DFT results

formula & space group & functional & result \\
\hline
Li$_{2}$SrZrCl$_{8}$ & #2 & r²SCAN+rVV10 & mean Bader basin volume V$_{Bader}$ of Li 3.7 Å³; mean Bader basin volume V$_{Bader}$ of Sr 19.4 Å³; mean Bader basin volume V$_{Bader}$ of Zr 11.6 Å³; mean Bader basin volume V$_{Bader}$ of Cl 33.9 Å³ \\
Ca2MgCu2 & Immm & r2SCAN & enthalpy of formation -0.10 eV/atom \\
Y$_{3}$AlN$_{2}$ & #194 & r2SCAN & CIELAB lightness L* 69; CIELAB a* 7; b* value 11; CIELAB chroma 13 \\
Rb$_{2}$HgNiF$_{6}$ & #225 & r²SCAN+U & F 2p electron count per atom (filled states) 5.8; F 2p-band center vs. VBM (occupied states) -3.04 eV \\
HgV4O10 & C2/m & HSE06 & highest V on-site moment magnitude within atom-centered spheres 0.39 μB \\
YMo$_{16}$O$_{44}$ & #1 & r²SCAN+U & electron effective mass in a direction tilted 7 degrees from the c axis 1.0 m_0; m$_{e}$* at 7° from b 3.4 m_0 \\
Co$_{2}$NiCu & #166 & r2SCAN & unscreened free-carrier plasma energy ħω_p 7.05 eV; smallest principal Drude plasma energy ħω_p 6.15 eV; ħω of the lowest plasmon 11.65 eV; −ε$_{1}$/ε$_{2}$ at 633 nm 0.51; solar absorptivity of the opaque material 30 %; visible transmittance T$_{vis}$ at a film thickness of 10 nm 22 % \\
K$_{3}$NiF$_{6}$ & #87 & r²SCAN+U & spacing between the uppermost valence band and the next one of like spin 0.90 eV \\